Computed values

Within optB86b-vdW, orthorhombic BaCu4As2 (space group Cmmm, #65) (at 10 gigapascals) is found to have a density of states within about 0.2 eV of the Fermi energy of 0.361 states/eV per atom.
Within HSE12s, MoN (space group P63/mmc) (-0.5% uniaxial strain along [0001]) is found to have a density of states within about 0.2 eV of the Fermi energy of 0.273 states/eV per atom, a strain energy E_s of 0.619 meV atom⁻¹ and a uniaxial stress σ (positive in tension) of -3.616 GPa.
Within r2SCAN+rVV10, monoclinic VNi (space group P2_1/m, #11) (-0.8% [010] uniaxial strain) is found to have a density of states within about 0.2 eV of the Fermi energy of 1.153 states/eV per atom, an average Fermi velocity of 2.602 10⁵ m/s, a strain energy E_s of 0.747 meV atom⁻¹ and a uniaxial stress σ (positive in tension) of -2.632 GPa.
ScTiW4 (space group F-43m) (on the lattice of ScTiFe4) was studied in LDA (VWN), where its density of states within about 0.2 eV of the Fermi energy equals 0.520 states/eV per atom.
Within vdW-DF2, CdSnSe2 (space group P4/mmm) (on the lattice of CdPbSe2) is found to have a density of states within about 0.2 eV of the Fermi energy of 0.203 states/eV per atom and an average Fermi velocity of 5.914 10⁵ m/s.
tetragonal MgPd5As (space group P4/mmm, #123) was studied in MN15-L, where its density of states within about 0.2 eV of the Fermi energy equals 0.272 states/eV per atom.
monoclinic PtNbSe4 (space group P2/m, #10) was studied in r2SCAN, where its density of states within about 0.2 eV of the Fermi energy equals 0.550 states/eV per atom.
Within BLYP, Sc3Ni2Zn (space group P4/mmm) is found to have a density of states within about 0.2 eV of the Fermi energy of 0.715 states/eV per atom.
orthorhombic In2S (space group Cmcm, #63) ((001) biaxial strain, ε = -3%) was studied in optB86b-vdW, where its density of states within about 0.2 eV of the Fermi energy equals 0.228 states/eV per atom.
tetragonal Hf2Pd (space group I4/mmm, #139) was studied in HSE06, where its density of states within about 0.2 eV of the Fermi energy equals 0.522 states/eV per atom and its average Fermi velocity equals 5.668 10⁵ m/s.
VAuGa (space group P-62m) was studied in PBEsol (remark: not the ground state), where its density of states within about 0.2 eV of the Fermi energy equals 1.002 states/eV per atom, its spin polarization near E_F equals 42.04 %, its polycrystalline shear modulus in the Voigt-Reuss-Hill approximation equals 43.83 GPa, its Young's modulus (Voigt–Reuss–Hill average) equals 119.2 GPa, its C11 equals 213.8 GPa and its C12 equals 150.4 GPa.
Within optB88-vdW+SOC, MnCoAl (space group P4/nmm) is found to have a density of states within about 0.2 eV of the Fermi energy of 0.907 states/eV per atom, a max. atomic spin moment m_s of 1.304 μB and a largest orbital moment magnitude on any atom of 0.041 μB.
tetragonal RuSi2 (space group I4/mcm, #140) (constrained to the CoSi2 lattice) was studied in BLYP+SOC, where its density of states within about 0.2 eV of the Fermi energy equals 0.552 states/eV per atom.
Within optB88-vdW, trigonal ZrPt2S2Te4 (space group P3m1, #156) is found to have a density of states within about 0.2 eV of the Fermi energy of 0.442 states/eV per atom.
Within HSE06, La2NiZn (space group Amm2) is found to have a density of states within about 0.2 eV of the Fermi energy of 0.718 states/eV per atom and an average Fermi velocity of 2.552 10⁵ m/s.
Within r2SCAN, hexagonal WTaCu2 (space group P-6m2, #187) is found to have a density of states within about 0.2 eV of the Fermi energy of 0.675 states/eV per atom, an average Fermi velocity of 4.653 10⁵ m/s, a ħω_p (directional average) of 5.788 eV, a Drude ħω_p (ab-plane component) of 6.303 eV, a c-axis Drude plasma frequency of 4.589 eV and a mean ρ_0 × λ over crystal directions of 8.078 10⁻¹⁶ Ω m².